At the HSE06+SOC level, electrons as charge carriers in SrCd2As2 (space group #164) shows a Seebeck coefficient at 600 K (doping 1e+18 per cm³) of -311 μV/K, a Seebeck coefficient at 600 K (doping 1e+19 per cm³) of -164 μV/K and a Seebeck coefficient at 600 K (doping 1e+20 per cm³) of -84 μV/K.
At the HSE06+SOC level, electrons as charge carriers in SrSnSi3O9 (space group #188) shows a Seebeck coefficient at 600 K (doping 1e+18 per cm³) of -493 μV/K, a Seebeck coefficient at 600 K (doping 1e+19 per cm³) of -297 μV/K and a Seebeck coefficient at 600 K (doping 1e+20 per cm³) of -123 μV/K.
According to HSE06+SOC, electrons as charge carriers in SrCF (space group #12) has a Seebeck coefficient at 600 K (doping 1e+18 per cm³) of -654 μV/K, a Seebeck coefficient at 600 K (doping 1e+19 per cm³) of -457 μV/K, a Seebeck coefficient at 600 K (doping 1e+20 per cm³) of -264 μV/K and a Seebeck coefficient at 600 K (doping 1e+21 per cm³) of -106 μV/K.
According to r2SCAN+SOC, electrons as charge carriers in Li2Nb4O11 (space group #12) has a Seebeck coefficient at 600 K (doping 1e+18 per cm³) of -676 μV/K, a Seebeck coefficient at 600 K (doping 1e+19 per cm³) of -478 μV/K, a Seebeck coefficient at 600 K (doping 1e+20 per cm³) of -280 μV/K and a Seebeck coefficient at 600 K (doping 1e+21 per cm³) of -85 μV/K.
At the HSE06+SOC level, electrons as charge carriers in AgP3Se6 (space group #5) shows a Seebeck coefficient at 600 K (doping 1e+18 per cm³) of -587 μV/K, a Seebeck coefficient at 600 K (doping 1e+19 per cm³) of -391 μV/K, a Seebeck coefficient at 600 K (doping 1e+20 per cm³) of -209 μV/K and a Seebeck coefficient at 600 K (doping 1e+21 per cm³) of -81 μV/K.
At the r2SCAN+SOC level, valence-band holes in antifluorite K2PtCl6 shows a Seebeck coefficient at 600 K (doping 1e+18 per cm³) of 774 μV/K, a Seebeck coefficient at 600 K (doping 1e+19 per cm³) of 576 μV/K, a Seebeck coefficient at 600 K (doping 1e+20 per cm³) of 377 μV/K and a Seebeck coefficient at 600 K (doping 1e+21 per cm³) of 176 μV/K.
According to HSE06+SOC, electrons as charge carriers in TiRuRhAl (space group #216) has a Seebeck coefficient at 600 K (doping 1e+18 per cm³) of -146 μV/K, a Seebeck coefficient at 600 K (doping 1e+19 per cm³) of -464 μV/K, a Seebeck coefficient at 600 K (doping 1e+20 per cm³) of -297 μV/K and a Seebeck coefficient at 600 K (doping 1e+21 per cm³) of -112 μV/K.
According to r2SCAN+SOC, valence-band holes in C6H10N3O6PZn (space group #2) (remark: The holes are so heavy that they may hop rather than move in bands, which the calculation assumes) has a Seebeck coefficient at 600 K (doping 1e+18 per cm³) of 758 μV/K, a Seebeck coefficient at 600 K (doping 1e+19 per cm³) of 560 μV/K, a Seebeck coefficient at 600 K (doping 1e+20 per cm³) of 361 μV/K and a Seebeck coefficient at 600 K (doping 1e+21 per cm³) of 155 μV/K.
According to r2SCAN+SOC, electrons as charge carriers in BaTeO3 (space group #11) has a Seebeck coefficient at 600 K (doping 1e+18 per cm³) of -712 μV/K, a Seebeck coefficient at 600 K (doping 1e+19 per cm³) of -514 μV/K, a Seebeck coefficient at 600 K (doping 1e+20 per cm³) of -315 μV/K and a Seebeck coefficient at 600 K (doping 1e+21 per cm³) of -117 μV/K.
According to HSE06+SOC, electrons as charge carriers in SrAg2F8 (space group #97) has a Seebeck coefficient at 600 K (doping 1e+18 per cm³) of -791 μV/K, a Seebeck coefficient at 600 K (doping 1e+19 per cm³) of -593 μV/K, a Seebeck coefficient at 600 K (doping 1e+20 per cm³) of -395 μV/K and a Seebeck coefficient at 600 K (doping 1e+21 per cm³) of -198 μV/K.
At the r2SCAN+SOC level, valence-band holes in Zn4B6O12S (space group #217) (remark: The holes are so heavy that they may hop rather than move in bands, which the calculation assumes) shows a Seebeck coefficient at 600 K (doping 1e+18 per cm³) of 898 μV/K, a Seebeck coefficient at 600 K (doping 1e+19 per cm³) of 700 μV/K, a Seebeck coefficient at 600 K (doping 1e+20 per cm³) of 501 μV/K and a Seebeck coefficient at 600 K (doping 1e+21 per cm³) of 303 μV/K.
At the r2SCAN+SOC level, holes in K2WO4 (space group C2/m) shows a Seebeck coefficient at 600 K (doping 1e+18 per cm³) of 740 μV/K, a Seebeck coefficient at 600 K (doping 1e+19 per cm³) of 542 μV/K, a Seebeck coefficient at 600 K (doping 1e+20 per cm³) of 345 μV/K and a Seebeck coefficient at 600 K (doping 1e+21 per cm³) of 157 μV/K.
At the r2SCAN+SOC level, electrons as charge carriers in ordered Hf0.5Ti0.5S2 (space group #10) (remark: The undoped crystal's own electrons and holes change the coefficient by 10 μV/K or more up to 10¹⁹ per cm³ at 600 K and up to 10²⁰ at 900 K, and the second set's often at heavier doping and lower temperature too. Those values, of which some even have their sign reversed, hang on the gap, and on giving electrons and holes the same relaxation time. r2SCAN usually makes a gap too narrow. HSE06 gives these bands a gap of 1.08 eV) shows a Seebeck coefficient at 600 K (doping 1e+18 per cm³) of -190 μV/K, a Seebeck coefficient at 600 K (doping 1e+19 per cm³) of -477 μV/K, a Seebeck coefficient at 600 K (doping 1e+20 per cm³) of -304 μV/K and a Seebeck coefficient at 600 K (doping 1e+21 per cm³) of -144 μV/K.
According to HSE06+SOC, electrons as charge carriers in Pt5PbSi (space group #123) has a Seebeck coefficient at 600 K (doping 1e+18 per cm³) of 1 μV/K, a Seebeck coefficient at 600 K (doping 1e+19 per cm³) of 0 μV/K, a Seebeck coefficient at 600 K (doping 1e+20 per cm³) of 0 μV/K and a Seebeck coefficient at 600 K (doping 1e+21 per cm³) of -8 μV/K.
At the r2SCAN+SOC level, holes in ZnInGaTe2Se2 (space group P1) shows a Seebeck coefficient at 600 K (doping 1e+18 per cm³) of 598 μV/K, a Seebeck coefficient at 600 K (doping 1e+19 per cm³) of 402 μV/K, a Seebeck coefficient at 600 K (doping 1e+20 per cm³) of 224 μV/K and a Seebeck coefficient at 600 K (doping 1e+21 per cm³) of 96 μV/K.
At the HSE06+SOC level, electrons as charge carriers in Sn2OF2 (space group #12) shows a Seebeck coefficient at 600 K (doping 1e+18 per cm³) of -600 μV/K, a Seebeck coefficient at 600 K (doping 1e+19 per cm³) of -403 μV/K, a Seebeck coefficient at 600 K (doping 1e+20 per cm³) of -225 μV/K and a Seebeck coefficient at 600 K (doping 1e+21 per cm³) of -99 μV/K.
At the r2SCAN+SOC level, valence-band holes in CsICl2 (space group #166) shows a Seebeck coefficient at 600 K (doping 1e+18 per cm³) of 765 μV/K, a Seebeck coefficient at 600 K (doping 1e+19 per cm³) of 566 μV/K, a Seebeck coefficient at 600 K (doping 1e+20 per cm³) of 369 μV/K and a Seebeck coefficient at 600 K (doping 1e+21 per cm³) of 173 μV/K.
According to r2SCAN+SOC, valence-band holes in elpasolite Cs2KBiF6 has a Seebeck coefficient at 600 K (doping 1e+18 per cm³) of 777 μV/K, a Seebeck coefficient at 600 K (doping 1e+19 per cm³) of 579 μV/K, a Seebeck coefficient at 600 K (doping 1e+20 per cm³) of 380 μV/K and a Seebeck coefficient at 600 K (doping 1e+21 per cm³) of 178 μV/K.
According to HSE06+SOC, valence-band holes in α-quartz BeF2 (remark: The holes are so heavy that they may hop rather than move in bands, which the calculation assumes) has a Seebeck coefficient at 600 K (doping 1e+18 per cm³) of 900 μV/K, a Seebeck coefficient at 600 K (doping 1e+19 per cm³) of 701 μV/K, a Seebeck coefficient at 600 K (doping 1e+20 per cm³) of 503 μV/K and a Seebeck coefficient at 600 K (doping 1e+21 per cm³) of 304 μV/K.
At the HSE06+SOC level, valence-band holes in Ca2(BO3)Cl (space group #14) (remark: The holes are so heavy that they may hop rather than move in bands, which the calculation assumes) shows a Seebeck coefficient at 600 K (doping 1e+18 per cm³) of 780 μV/K, a Seebeck coefficient at 600 K (doping 1e+19 per cm³) of 581 μV/K, a Seebeck coefficient at 600 K (doping 1e+20 per cm³) of 383 μV/K and a Seebeck coefficient at 600 K (doping 1e+21 per cm³) of 184 μV/K.
At the r2SCAN+SOC level, electrons as charge carriers in Cs2UO4 (space group #139) (remark: The undoped crystal's own electrons and holes change the coefficient by 10 μV/K or more up to 10¹⁸ per cm³ at 900 K, and the second set's often at heavier doping and lower temperature too. Those values hang on the gap, and on giving electrons and holes the same relaxation time. r2SCAN usually makes a gap too narrow. HSE06 gives these bands a gap of 3.00 eV; The electrons are so heavy that they may hop rather than move in bands, which the calculation assumes) shows a Seebeck coefficient at 600 K (doping 1e+18 per cm³) of -822 μV/K, a Seebeck coefficient at 600 K (doping 1e+19 per cm³) of -624 μV/K, a Seebeck coefficient at 600 K (doping 1e+20 per cm³) of -426 μV/K and a Seebeck coefficient at 600 K (doping 1e+21 per cm³) of -234 μV/K.
According to r2SCAN+SOC, electrons as charge carriers in Ba2PdO3 (space group #71) (remark: The undoped crystal's own electrons and holes change the coefficient by 10 μV/K or more up to 10¹⁸ per cm³ at 300 K, up to 10¹⁹ at 600 K and up to 10²⁰ at 900 K, and the second set's often at heavier doping and lower temperature too. Those values hang on the gap, and on giving electrons and holes the same relaxation time. r2SCAN usually makes a gap too narrow. HSE06 gives these bands a gap of 1.70 eV) has a Seebeck coefficient at 600 K (doping 1e+18 per cm³) of -255 μV/K, a Seebeck coefficient at 600 K (doping 1e+19 per cm³) of -300 μV/K, a Seebeck coefficient at 600 K (doping 1e+20 per cm³) of -239 μV/K and a Seebeck coefficient at 600 K (doping 1e+21 per cm³) of -86 μV/K.
According to HSE06+SOC, electrons as charge carriers in Zn2SnGeAs4 (space group #82) has a Seebeck coefficient at 600 K (doping 1e+18 per cm³) of -235 μV/K, a Seebeck coefficient at 600 K (doping 1e+19 per cm³) of -115 μV/K and a Seebeck coefficient at 600 K (doping 1e+20 per cm³) of -113 μV/K.
At the r2SCAN+SOC level, electrons as charge carriers in sellaite (MgF2) shows a Seebeck coefficient at 600 K (doping 1e+18 per cm³) of -503 μV/K, a Seebeck coefficient at 600 K (doping 1e+19 per cm³) of -307 μV/K and a Seebeck coefficient at 600 K (doping 1e+20 per cm³) of -131 μV/K.